Calculated properties

MgTi/a-Al2O3 interface
functional: r2SCAN with HSE06 band edges
remark: a learned potential made the glass; doubtful
p-type SBH: 4.95 eV

Be3Si on amorphous HfO2
functional: r2SCAN with HSE06 band edges
remark: a learned potential made the glass; doubtful
p-type SBH: 4.53 eV

InTi on amorphous ZrO2
functional: r2SCAN with HSE06 band edges
remark: a learned potential made the glass; doubtful
p-type SBH: 4.15 eV

Ni3Cu/a-Al2O3 interface
functional: r2SCAN with HSE06 band edges
remark: a learned potential made the glass; doubtful
p-type SBH: 3.96 eV

Sc/a-Al2O3 interface
functional: r2SCAN with HSE06 band edges
remark: a learned potential made the glass; doubtful
p-type SBH: 4.90 eV

CaSc on amorphous Al2O3
functional: r2SCAN with HSE06 band edges
remark: a learned potential made the glass; doubtful
p-type SBH: 5.13 eV

Ta3La/a-HfO2 interface
functional: r2SCAN with HSE06 band edges
remark: a learned potential made the glass; doubtful
p-type SBH: 4.61 eV

Hf3Nb/a-Al2O3 interface
functional: r2SCAN with HSE06 band edges
remark: a learned potential made the glass; doubtful
p-type SBH: 4.71 eV

a-Ge0.9Si0.1O1.22N0.52 on GaN
functional: r2SCAN with hybrid band edges
remark: a learned potential made the glass
hole injection barrier: 0.903 eV

a-Hf0.9Zr0.1O2 on 4H-SiC
functional: r2SCAN with hybrid band edges
remark: a learned potential made the glass
hole injection barrier: 2.05 eV

Mo3Ir/a-ZrO2 interface
functional: r2SCAN with HSE06 band edges
remark: a learned potential made the glass; doubtful
p-type SBH: 3.87 eV

W2B (101) [I4/mcm]/Bi2Se3 (0001) [R-3m] contact
functional: r2SCAN+rVV10 with HSE06 band edges
remark: this method failed a lab check: a barrier's change between two metals on one substrate
p-type SBH: 0.602 eV